Computed values

When HCOOH(ads) → COOH(ads) + H(ads) on Mo(110) at an O precoverage of 10.7 nm⁻² (1.12 nm² cell) is calculated with rev-vdW-DF2 (remark: this method missed its lab check on clean surfaces' barriers; the layer has a lower arrangement that the search missed; the barrier may be far too high, as the path may not begin at the reactant's lowest pose; counts from the reactant's rearranged layer; the top may be too high, as its layer is in a higher form than the reactant's; any barrier to entering the layer is left out), the apparent activation energy relative to the gas-phase reactant is -0.40 eV.
We ran r2SCAN+rVV10//rev-vdW-DF2 on the reaction H2* + F* → HF* + H* on Rh(111) (remark: the same calculation in rev-vdW-DF2 missed its lab check; the slab's lower magnetic state isn't used) and found that its activation barrier from reactants adsorbed at infinite separation is 0.32 eV.
We ran r²SCAN on an O atom (bonded to 1 Ga and 2 Zn; 3.46 Å from the defect) at interstitial H (charge +1; as a hydroxyl; nearest metals Zn at 2.5 Å, Zn at 2.7 Å, Zn at 2.8 Å, Ga at 2.8 Å and Ga at 3.1 Å) in amorphous Ga-Zn oxide (Ga:Zn = 1:2) (remark: such values missed their lab check; a learned potential made the glass; includes a lasting rearrangement of the glass) and found that its C_Q(¹⁷O) is 3.08 MHz and its η (EFG) is 0.76.
When the reaction CH2C* → CH2* + C* on Co(0001) is calculated with RPBE//rev-vdW-DF2 (remark: not checked against measurements), the reaction energy for separately adsorbed reactants and products is 0.95 eV.